Calculations on the gas-phase reaction AlCl2(NiPr2) → AlHCl2 + iPrN=CMe2 with PBE0-D3(BJ) yield an absolute wavenumber of the transition state's imaginary normal mode of 586 cm^-1, a r‡(C···H), breaking of 1.720 Å, a r‡(Al···N), breaking of 1.897 Å and an internuclear distance of the partially formed Al-H bond in the activated complex of 1.671 Å. With PBE0-D3(BJ), we obtain for the gas-phase reaction Ge(vinyl)4 → GeH(vinyl)3 + C2H2 an absolute wavenumber of the transition state's imaginary normal mode of 362 cm^-1, a r‡(C···H), breaking of 1.239 Å, a r‡(Ge···C), breaking of 3.120 Å and an internuclear distance of the partially formed Ge-H bond in the activated complex of 1.765 Å. With PBE0-D3(BJ), we obtain for the gas-phase reaction Hf(nPr)4 → HfH(nPr)3 + propene an absolute wavenumber of the transition state's imaginary normal mode of 82 cm^-1, a r‡(C···H), breaking of 2.073 Å, a r‡(Hf···C), breaking of 2.550 Å and an internuclear distance of the partially formed Hf-H bond in the activated complex of 1.870 Å. With PBE0-D3(BJ), we obtain for the gas-phase reaction SeBr2 + H2O → SeBr(OH) + HBr an absolute wavenumber of the transition state's imaginary normal mode of 593 cm^-1, a r‡(O···H), breaking of 1.196 Å, a r‡(Se···Br), breaking of 2.913 Å, an internuclear distance of the partially formed Br-H bond in the activated complex of 1.705 Å and an internuclear distance of the partially formed Se-O bond in the activated complex of 1.899 Å. With PBE0-D3(BJ), we obtain for the gas-phase reaction MoO2Br2 + H2 → MoO2HBr + HBr an absolute wavenumber of the transition state's imaginary normal mode of 173 cm^-1, a transition-state H-H bond length (bond being broken) of 1.231 Å, a r‡(Mo···Br), breaking of 2.974 Å, an internuclear distance of the partially formed Br-H bond in the activated complex of 1.534 Å and an internuclear distance of the partially formed Mo-H bond in the activated complex of 1.772 Å. Calculations on the gas-phase reaction Ru(thd)2(CO)2 + H2 → RuH(thd)(CO)2 + Hthd (thd: 2,2,6,6-tetramethyl-3,5-heptanedionato) with PBE0-D3(BJ) yield an absolute wavenumber of the transition state's imaginary normal mode of 252 cm^-1, a transition-state H-H bond length (bond being broken) of 0.771 Å, a r‡(Ru···O), breaking of 2.775 Å, an internuclear distance of the partially formed O-H bond in the activated complex of 1.788 Å and an internuclear distance of the partially formed Ru-H bond in the activated complex of 2.237 Å. Calculations on the gas-phase reaction Al(CH3)2F → Al(CH2)F + CH4 with PBE0-D3(BJ) yield a modulus of the imaginary harmonic frequency of the transition structure of 1230 cm^-1, a d(C–H) at the transition state for the bond being cleaved of 1.681 Å, a d(Al–C) at the transition state for the bond being cleaved of 2.167 Å and a carbon-hydrogen distance in the activated complex (bond being formed) of 1.332 Å. With PBE0-D3(BJ), we obtain for the gas-phase reaction Mo(OEt)4 → Mo(OH)(OEt)3 + C2H4 an absolute wavenumber of the transition state's imaginary normal mode of 1757 cm^-1, a r‡(C···H), breaking of 1.468 Å, a r‡(O···C), breaking of 1.793 Å and an internuclear distance of the partially formed O-H bond in the activated complex of 1.193 Å. Calculations on the gas-phase reaction Mo(NtBu)2H(StBu) → Mo(NtBu)2 + tBuSH with PBE0-D3(BJ) yield an absolute wavenumber of the transition state's imaginary normal mode of 479 cm^-1, a r‡(Mo···H), breaking of 2.400 Å, a r‡(Mo···S), breaking of 2.546 Å and an internuclear distance of the partially formed S-H bond in the activated complex of 1.387 Å. Calculations on the gas-phase reaction Mo(O)HCl2 → MoOCl + HCl with PBE0-D3(BJ) yield an absolute wavenumber of the transition state's imaginary normal mode of 894 cm^-1, a r‡(Mo···H), breaking of 2.614 Å, a r‡(Mo···Cl), breaking of 2.412 Å and an internuclear distance of the partially formed Cl-H bond in the activated complex of 1.324 Å. With PBE0-D3(BJ), we obtain for the gas-phase reaction Ta(NtBu)(NEtMe)3 + HF → Ta(NtBu)F(NEtMe)2 + HNEtMe an absolute wavenumber of the transition state's imaginary normal mode of 180 cm^-1, a r‡(F···H), breaking of 1.067 Å, a r‡(Ta···N), breaking of 2.130 Å, an internuclear distance of the partially formed N-H bond in the activated complex of 1.378 Å and an internuclear distance of the partially formed Ta-F bond in the activated complex of 2.740 Å. Calculations on the gas-phase reaction BH2(NHMe) → BH3 + HN=CH2 with PBE0-D3(BJ) yield an absolute wavenumber of the transition state's imaginary normal mode of 434 cm^-1, a r‡(C···H), breaking of 2.167 Å, a r‡(B···N), breaking of 1.711 Å and an internuclear distance of the partially formed B-H bond in the activated complex of 1.232 Å. With PBE0-D3(BJ), we obtain for the gas-phase reaction GaCl2(NEt2) → GaCl2(NHEt) + C2H4 an absolute wavenumber of the transition state's imaginary normal mode of 1017 cm^-1, a r‡(C···H), breaking of 1.716 Å, a r‡(N···C), breaking of 1.537 Å and an internuclear distance of the partially formed N-H bond in the activated complex of 1.141 Å. With PBE0-D3(BJ), we obtain for the gas-phase reaction AlCl2(NHiPr) → AlHCl2 + HN=CMe2 an absolute wavenumber of the transition state's imaginary normal mode of 568 cm^-1, a r‡(C···H), breaking of 1.738 Å, a r‡(Al···N), breaking of 1.898 Å and an internuclear distance of the partially formed Al-H bond in the activated complex of 1.679 Å. Calculations on the gas-phase reaction MoO2Br2 + SiH4 → MoO2HBr + SiH3Br with PBE0-D3(BJ) yield an absolute wavenumber of the transition state's imaginary normal mode of 273 cm^-1, a r‡(Si···H), breaking of 1.684 Å, a r‡(Mo···Br), breaking of 2.642 Å, an internuclear distance of the partially formed Mo-H bond in the activated complex of 1.808 Å and an internuclear distance of the partially formed Br-Si bond in the activated complex of 2.553 Å. With PBE0-D3(BJ), we obtain for the gas-phase reaction Ru(EtCp)(dmpd) + H2O → Ru(EtCp)(OH) + Hdmpd (dmpd: 2,4-dimethylpentadienyl) an absolute wavenumber of the transition state's imaginary normal mode of 1185 cm^-1, a r‡(O···H), breaking of 1.251 Å, a r‡(Ru···C), breaking of 3.392 Å, an internuclear distance of the partially formed C-H bond in the activated complex of 1.346 Å and an internuclear distance of the partially formed Ru-O bond in the activated complex of 2.097 Å. With PBE0-D3(BJ), we obtain for the gas-phase reaction GaMe2(vinyl) → GaHMe2 + C2H2 an absolute wavenumber of the transition state's imaginary normal mode of 737 cm^-1, a r‡(C···H), breaking of 1.810 Å, a r‡(Ga···C), breaking of 2.179 Å and an internuclear distance of the partially formed Ga-H bond in the activated complex of 1.649 Å. With PBE0-D3(BJ), we obtain for the gas-phase reaction Al(C2H5)F2 → AlHF2 + C2H4 a modulus of the imaginary harmonic frequency of the transition structure of 700 cm^-1, a d(C–H) at the transition state for the bond being cleaved of 1.725 Å, a d(Al–C) at the transition state for the bond being cleaved of 2.086 Å and an aluminum-hydrogen distance in the activated complex (bond being formed) of 1.662 Å. With PBE0-D3(BJ), we obtain for the gas-phase reaction ScH3 + H2O → ScH2(OH) + H2 an absolute wavenumber of the transition state's imaginary normal mode of 772 cm^-1, a r‡(O···H), breaking of 1.130 Å, a r‡(Sc···H), breaking of 1.962 Å, an interatomic distance of the forming hydrogen-hydrogen bond in the transition structure of 1.183 Å and an internuclear distance of the partially formed Sc-O bond in the activated complex of 2.063 Å. With PBE0-D3(BJ), we obtain for the gas-phase reaction BCl3 + NH3 → BCl2(NH2) + HCl an absolute wavenumber of the transition state's imaginary normal mode of 864 cm^-1, a r‡(N···H), breaking of 1.221 Å, a r‡(B···Cl), breaking of 2.615 Å, an internuclear distance of the partially formed Cl-H bond in the activated complex of 1.614 Å and an internuclear distance of the partially formed B-N bond in the activated complex of 1.503 Å. Calculations on the gas-phase reaction Si2Cl6 + H2O → Si(SiCl3)Cl2(OH) + HCl with PBE0-D3(BJ) yield an absolute wavenumber of the transition state's imaginary normal mode of 237 cm^-1, a r‡(O···H), breaking of 1.071 Å, a r‡(Si···Cl), breaking of 2.597 Å, an internuclear distance of the partially formed Cl-H bond in the activated complex of 1.722 Å and an internuclear distance of the partially formed Si-O bond in the activated complex of 1.779 Å. Calculations on the gas-phase reaction Ni(EtCp)2 + H2 → Ni(EtCp)H + EtCpH with PBE0-D3(BJ) yield an absolute wavenumber of the transition state's imaginary normal mode of 1029 cm^-1, a transition-state H-H bond length (bond being broken) of 1.151 Å, a r‡(Ni···C), breaking of 3.155 Å, an internuclear distance of the partially formed C-H bond in the activated complex of 1.306 Å and an internuclear distance of the partially formed Ni-H bond in the activated complex of 1.621 Å. With PBE0-D3(BJ), we obtain for the gas-phase reaction Sn(iPr)(NMe2)3 + NH3 → Sn(iPr)(NH2)(NMe2)2 + HNMe2 an absolute wavenumber of the transition state's imaginary normal mode of 1134 cm^-1, a r‡(N···H), breaking of 1.327 Å, a r‡(Sn···N), breaking of 2.212 Å, an internuclear distance of the partially formed N-H bond in the activated complex of 1.249 Å and an internuclear distance of the partially formed Sn-N bond in the activated complex of 2.326 Å. With PBE0-D3(BJ), we obtain for the gas-phase reaction Mo(NMe2)4 + NH3 → Mo(NH2)(NMe2)3 + HNMe2 an absolute wavenumber of the transition state's imaginary normal mode of 1034 cm^-1, a r‡(N···H), breaking of 1.363 Å, a r‡(Mo···N), breaking of 2.164 Å, an internuclear distance of the partially formed N-H bond in the activated complex of 1.208 Å and an internuclear distance of the partially formed Mo-N bond in the activated complex of 2.236 Å. With ωB97M-V, we obtain for the gas-phase reaction Al(acac)3 + NH3 → Al(NH2)(acac)2 + Hacac (acac: acetylacetonato) an absolute wavenumber of the transition state's imaginary normal mode of 550 cm^-1, a r‡(N···H), breaking of 1.527 Å, a r‡(Al···O), breaking of 2.283 Å, an internuclear distance of the partially formed O-H bond in the activated complex of 1.090 Å and an internuclear distance of the partially formed Al-N bond in the activated complex of 1.874 Å. With PBE0-D3(BJ), we obtain for the gas-phase reaction Al(N(CH3)2)2(dmap) → AlH(N(CH3)2)(dmap) + CH3NCH2 (dmap: 1-dimethylamino-2-propoxide) a modulus of the imaginary harmonic frequency of the transition structure of 422 cm^-1, a d(C–H) at the transition state for the bond being cleaved of 1.748 Å, a d(Al–N) at the transition state for the bond being cleaved of 2.062 Å and an aluminum-hydrogen distance in the activated complex (bond being formed) of 1.749 Å. With PBE0-D3(BJ), we obtain for the gas-phase reaction Ta(iPr)Cl4 → TaHCl4 + propene an absolute wavenumber of the transition state's imaginary normal mode of 344 cm^-1, a r‡(C···H), breaking of 1.692 Å, a r‡(Ta···C), breaking of 2.545 Å and an internuclear distance of the partially formed Ta-H bond in the activated complex of 1.770 Å. With ωB97M-V, we obtain for the gas-phase reaction MoO2I2 + H2 → MoO2HI + HI an absolute wavenumber of the transition state's imaginary normal mode of 334 cm^-1, a transition-state H-H bond length (bond being broken) of 1.232 Å, a r‡(Mo···I), breaking of 3.161 Å, an internuclear distance of the partially formed I-H bond in the activated complex of 1.732 Å and an internuclear distance of the partially formed Mo-H bond in the activated complex of 1.759 Å. Calculations on the gas-phase reaction SeH(hmds) → Se + SiMe3(NHSiMe3) (hmds: bis(trimethylsilyl)amido) with PBE0-D3(BJ) yield an absolute wavenumber of the transition state's imaginary normal mode of 1462 cm^-1, a r‡(Se···H), breaking of 1.563 Å, a r‡(Se···N), breaking of 2.030 Å and an internuclear distance of the partially formed N-H bond in the activated complex of 1.433 Å. Calculations on the gas-phase reaction Hf(NHEt)(NMe2)3 → Hf(NH2)(NMe2)3 + C2H4 with PBE0-D3(BJ) yield an absolute wavenumber of the transition state's imaginary normal mode of 1069 cm^-1, a r‡(C···H), breaking of 1.708 Å, a r‡(N···C), breaking of 1.546 Å and an internuclear distance of the partially formed N-H bond in the activated complex of 1.153 Å. With PBE0-D3(BJ), we obtain for the gas-phase reaction ZrF4 + H2O → ZrF3(OH) + HF an absolute wavenumber of the transition state's imaginary normal mode of 364 cm^-1, a r‡(O···H), breaking of 1.292 Å, a r‡(Zr···F), breaking of 2.261 Å, an internuclear distance of the partially formed F-H bond in the activated complex of 1.073 Å and an internuclear distance of the partially formed Zr-O bond in the activated complex of 2.070 Å. With PBE0-D3(BJ), we obtain for the gas-phase reaction WCp2H2 + HF → WCpH2F + CpH an absolute wavenumber of the transition state's imaginary normal mode of 769 cm^-1, a r‡(F···H), breaking of 1.367 Å, a r‡(W···C), breaking of 2.381 Å, an internuclear distance of the partially formed C-H bond in the activated complex of 1.236 Å and an internuclear distance of the partially formed W-F bond in the activated complex of 2.584 Å.